First-principles data

[r²SCAN] intermetallic Pt5Rh3 [#139] (remark: doubtful): energy of mixing from Rh and Pt in the Fm-3m structure = -16.70 meV/atom